Within r2SCAN+rVV10, the (112) surface plane of KPdPS4 [No. 136] (terminated by half a layer of P, with S beneath) is found to have an outer atoms move out from slab middle (P) of -0.59 Å.